Calculated properties

With GGA-PBEsol, we obtain for Cr5Al2CN2 (space group R-3m) (at the lattice parameters of Ti5Al2CN2) a density of states within about 0.2 eV of the Fermi level of 0.736 states/eV per atom, a spin polarisation near the Fermi level of 12.13 % and a largest spin moment on one atom of 2.142 μB.
With rMS-RPBEl, we obtain for EuNiSnGe2 (space group I4mm) (on the lattice of CaNiSnGe2) a density of states within about 0.2 eV of the Fermi level of 0.588 states/eV per atom, a spin polarisation near the Fermi level of 44.47 % and a largest spin moment on one atom of 6.553 μB.
Calculations on Pb2Sn2AsSb3 (space group C2) (at the lattice parameters of Cd2Sn2AsSb3) with vdW-DF2 yield a density of states within about 0.2 eV of the Fermi level of 0.278 states/eV per atom.
Calculations on Zr6N (space group P-31m) (+0.5% uniaxial strain along [11-20]) with GGA-PBEsol yield a density of states within about 0.2 eV of the Fermi level of 0.901 states/eV per atom, an energy relative to the unstrained cell of 0.198 meV/atom and a uniaxial stress, positive in tension of 0.714 GPa.
Calculations on SrCu2SnSb2 (space group P-3m1) with DFT-LDA yield a density of states within about 0.2 eV of the Fermi level of 0.185 states/eV per atom, a shear modulus (Hill average) of 28.22 GPa, a Young's modulus (Hill average) of 73.58 GPa, an elastic constant C11 of 120.6 GPa, an elastic constant C12 of 64.04 GPa and an elastic constant C13 of 45.47 GPa.
Calculations on ZrTiSe2Te2 (space group P-3m1) with DFT-LDA yield a density of states within about 0.2 eV of the Fermi level of 0.338 states/eV per atom.
Calculations on AgTmSe2 (space group R-3m) with DFT-LDA yield a density of states within about 0.2 eV of the Fermi level of 3.946 states/eV per atom, a mean Fermi velocity of 0.571 10⁵ m/s, a spin polarisation near the Fermi level of -85.16 % and a largest spin moment on one atom of 1.454 μB.
Calculations on Ca4CuO5 (space group I4/m) (at the lattice parameters of Ca4AgO5) with GGA-PBEsol yield a density of states within about 0.2 eV of the Fermi level of 0.354 states/eV per atom, a spin polarisation near the Fermi level of -82.05 % and a largest spin moment on one atom of 0.529 μB.
With PBEsol+SOC, we obtain for Co3NiAl4 (space group P3m1) a density of states within about 0.2 eV of the Fermi level of 0.904 states/eV per atom, a largest spin moment on one atom of 1.360 μB and a largest orbital moment on one atom, in size of 0.070 μB.
With r²SCAN, we obtain for Al3MoC4 (space group R-3m) (at the lattice parameters of Ti3MoC4) a density of states within about 0.2 eV of the Fermi level of 0.375 states/eV per atom, a shear modulus (Hill average) of 81.34 GPa, a Young's modulus (Hill average) of 213.6 GPa, an elastic constant C11 of 330.7 GPa, an elastic constant C12 of 132.6 GPa and an elastic constant C13 of 96.36 GPa.
With LAK, we obtain for Sn5SiC4 (space group Cm) (under 16 GPa pressure) a density of states within about 0.2 eV of the Fermi level of 0.288 states/eV per atom.
Calculations on Sr2Zn3Al5 (space group P-4m2) (+1.5% (110) biaxial strain) with HSE (remark: doubtful) yield a density of states within about 0.2 eV of the Fermi level of 0.307 states/eV per atom.
Calculations on PtCo4Pd (space group P3m1) with r²SCAN yield a density of states within about 0.2 eV of the Fermi level of 0.677 states/eV per atom, a spin polarisation near the Fermi level of -60.21 % and a largest spin moment on one atom of 2.089 μB.
Calculations on Pd2PtCu5 (space group Cmmm) (at the lattice parameters of Pd2PtNi5) with GGA-PBEsol yield a density of states within about 0.2 eV of the Fermi level of 0.499 states/eV per atom.
With GGA-PBEsol, we obtain for Si7C (space group Pm) (under 7.5 GPa pressure) a density of states within about 0.2 eV of the Fermi level of 0.122 states/eV per atom.
Calculations on In4AlSb5 (space group R-3m) with GGA-PBEsol yield a density of states within about 0.2 eV of the Fermi level of 0.588 states/eV per atom.
With HSE, we obtain for Ba2IrO4 (space group I4/mmm) (+1.6% biaxial strain in the (100) plane, other dimensions held) a density of states within about 0.2 eV of the Fermi level of 0.380 states/eV per atom, an energy relative to the unstrained cell of 5.592 meV/atom and a mean in-plane stress, positive in tension of 3.271 GPa.
With GGA-PBEsol, we obtain for SnSi7C2 (space group Cm) (+1.6% (001) biaxial strain) a density of states within about 0.2 eV of the Fermi level of 0.059 states/eV per atom, an energy relative to the unstrained cell of 5.722 meV/atom and a mean in-plane stress, positive in tension of 3.380 GPa.
With TPSS, we obtain for TiNb4Mo (space group F-43m) a density of states within about 0.2 eV of the Fermi level of 1.081 states/eV per atom.
Calculations on Sc2LiCu2 (space group I4/mmm) with vdW-DF-cx yield a density of states within about 0.2 eV of the Fermi level of 0.501 states/eV per atom.
With PBEsol+SOC, we obtain for MnN2Se2 (space group P-3m1) (+1.5% (0001) biaxial strain) a density of states within about 0.2 eV of the Fermi level of 0.202 states/eV per atom, a largest spin moment on one atom of 3.031 μB and a largest orbital moment on one atom, in size of 0.033 μB.
With DFT-LDA, we obtain for BaAl2SnO6 (space group P4/mmm) a density of states within about 0.2 eV of the Fermi level of 0.240 states/eV per atom.
With r²SCAN+rVV10, we obtain for Lu4NO3 (space group Pm-3m) (at the lattice parameters of Sc4NO3) a density of states within about 0.2 eV of the Fermi level of 0.230 states/eV per atom.
Calculations on Mg2Pt4B (space group Cmmm) ((001)-plane biaxial strain: -3%, cell clamped out of plane) with HSE03 (remark: doubtful: differences from other cells or methods may come from unequal k-meshes, smearings or other settings) yield a density of states within about 0.2 eV of the Fermi level of 0.225 states/eV per atom.
Calculations on NiPtCuAl3 (space group Pmm2) with r²SCAN yield a density of states within about 0.2 eV of the Fermi level of 0.410 states/eV per atom.
Calculations on TaW6Al (space group R-3m) with r²SCAN yield a density of states within about 0.2 eV of the Fermi level of 0.571 states/eV per atom, a shear modulus (Hill average) of 112.0 GPa, a Young's modulus (Hill average) of 295.6 GPa, an elastic constant C11 of 445.2 GPa, an elastic constant C12 of 205.5 GPa and an elastic constant C13 of 173.7 GPa.
With r²SCAN, we obtain for URhIn (space group P-62m) (+1.5% (0001) biaxial strain) a density of states within about 0.2 eV of the Fermi level of 1.193 states/eV per atom, a spin polarisation near the Fermi level of 40.98 % and a largest spin moment on one atom of 2.270 μB.
With GGA-PBEsol, we obtain for Sc2C (space group P-3m1) ((0001)-plane biaxial strain: -2.25%, cell clamped out of plane) a density of states within about 0.2 eV of the Fermi level of 0.828 states/eV per atom, a mean Fermi velocity of 2.188 10⁵ m/s, an energy relative to the unstrained cell of 15.42 meV/atom and a mean in-plane stress, positive in tension of -6.213 GPa.
Calculations on MnFe2In3 (space group Cmmm) with r²SCAN yield a density of states within about 0.2 eV of the Fermi level of 0.515 states/eV per atom, a spin polarisation near the Fermi level of -43.21 % and a largest spin moment on one atom of 3.544 μB.
Calculations on Sn2TiTe2Se4 (space group C2/m) with HSE yield a density of states within about 0.2 eV of the Fermi level of 0.180 states/eV per atom.
With r²SCAN, we obtain for hcp Ni (space group P63/mmc) (-1.5% uniaxial strain along [0001]) a density of states within about 0.2 eV of the Fermi level of 1.915 states/eV per atom, a mean Fermi velocity of 2.247 10⁵ m/s, a spin polarisation near the Fermi level of -85.58 % and a largest spin moment on one atom of 0.761 μB. Experimentally, unstrained Ni (fcc, Fm-3m) has an ordered moment of 0.6 μB (for Ni, 0 K, neutron diffraction).
Calculations on PtNi8 (space group I4/mmm) with r²SCAN yield a density of states within about 0.2 eV of the Fermi level of 1.275 states/eV per atom, a spin polarisation near the Fermi level of -77.65 % and a largest spin moment on one atom of 0.801 μB.